r2SCAN+D4 run on 1T-SiTe2 (space group P-3m1) finished: calculated density = 5.58 g/cm3, ΔE vs. competing phases = 131 meV per atom, DOS at the Fermi level = 0.49 per eV per atom; vs experimental value: SiTe2 (phase not stated): density 4.39 g/cm³
r2SCAN+rVV10 run on Ga3N5Sr3 (space group P-1) finished: calculated density = 5.40 g/cm3, ΔE vs. competing phases = -1 meV per atom, cohesive energy (E_coh) = 4.37 eV atom⁻¹; vs experimental value: density 5.322 g/cm³ (triclinic, calculated from X-ray cell)
r²SCAN run on Ga4Ta11 (space group P2/m) finished: calculated density = 14.67 g/cm3, cohesive energy (E_coh) = 6.80 eV atom⁻¹, DOS at the Fermi level = 0.57 per eV per atom
r2SCAN+rVV10 run on ordered ThMg1.5Cd0.5 (space group P63/mmc) finished: calculated density = 7.06 g/cm3, ΔE vs. competing phases = 5 meV per atom, cohesive energy (E_coh) = 3.31 eV atom⁻¹, DOS at the Fermi level = 0.64 per eV per atom
r²SCAN run on Hf3MoZn2 (space group Cmmm) finished: calculated density = 11.69 g/cm3, ΔE vs. competing phases = 5 meV per atom, cohesive energy (E_coh) = 4.83 eV atom⁻¹, DOS at the Fermi level = 0.76 per eV per atom
r²SCAN run on BPt3 (space group P6322) finished: calculated density = 18.13 g/cm3, ΔE vs. competing phases = 51 meV per atom, cohesive energy (E_coh) = 5.99 eV atom⁻¹, DOS at the Fermi level = 0.32 per eV per atom
r2SCAN+rVV10 run on AgBi6S9 (space group C2/m) finished: calculated density = 6.83 g/cm3, ΔE vs. competing phases = 46 meV per atom, cohesive energy (E_coh) = 3.26 eV atom⁻¹, DOS at the Fermi level = 0.13 per eV per atom
r²SCAN run on As2BaFeIr (space group I-4m2) finished: calculated density = 8.34 g/cm3, ΔE vs. competing phases = 62 meV per atom, cohesive energy (E_coh) = 4.59 eV atom⁻¹, DOS at the Fermi level = 0.65 per eV per atom